Simulation summary

When an O vacancy near the interface of monoclinic ZrO2(001) on amorphous SiO2 (0.5 Å into the monoclinic ZrO2 from interface 2, at a site bonded to 1 Si + 2 Zr) is calculated with TASK (remark: one site in one model; a nearby site is lower; a lower state of another sort isn't counted; the same calculation in HSE06 missed its lab check), the disproportionation energy U_eff for 2 D^q → D^(q+1) + D^(q−1), q = +1 is -1.19 eV.

We ran r2SCAN ΔSCF on r2SCAN+rVV10 geometries on a C atom (bonded to 3 H and N; one of 8 alike) of intact adsorbed Hf(NMe2)4 on hydroxylated monoclinic HfO2(001), with 7.6 bridging OH per nm² (coverage 0.95 per nm²) (remark: not checked against measurements; at best metastable, as a reacted form is lower) and found that its core-level shift of C 1s, referenced to C bonded to 3 H and N in isolated Hf(NMe2)4, mean of 8 such atoms is -0.55 eV, its initial state contribution to the C 1s XPS shift relative to C bonded to 3 H and N in Hf(NMe2)4 vapour, mean of 8 such atoms is 0.45 eV and its C 1s CLS final-state contribution (ref. C bonded to 3 H and N, gaseous Hf(NMe2)4, mean over 8 such atoms) is -1.00 eV.

We ran BEEF-vdW on rev-vdW-DF2 geometries on an ordered monolayer of the phosphonic acid C6H7O3P (R-PO(OH)2 → RPO3H* + H*, R = phenyl, H* on a surface anion) on bare tetragonal SrTiO3(001), TiO2-ended (3.3 molecules per nm², 1 per cell) (remark: this kind of calculation missed its lab check; such changes were mostly too negative) and found that its coating-induced vacuum level shift without band bending is -1.05 eV.

We ran r2SCAN+rVV10 on the etch step (*N)SiF3 + HCl(g) → *NH + SiClF3(g) (HCl breaking the last Si-N back bond; once the site has reacted with 2 HF) on β-Si3N4(0001) with surface group densities of 6.0 nm⁻² for OH and 6.0 nm⁻² for NH (cell area 1.50 nm²) (remark: not checked against measurements; a proton is already shared or passed in the adsorbed state; other bonds change too; the reference surface relaxed to a lower form; the surface is metastable, as it has a lower form) and found that its E_ads of the reactant (negative if bound) is -0.95 eV.